First-principles data

WC predicts that triclinic Nb<sub>4</sub>NiPdS<sub>8</sub> (niobium nickel palladium sulfide) in P-1 (remark: doubtful: it includes the strain energy of another functional's geometry) has an energy of mixing from Nb2PdS4 and Nb2NiS4 in the C2/m structure of 8.607 meV/atom.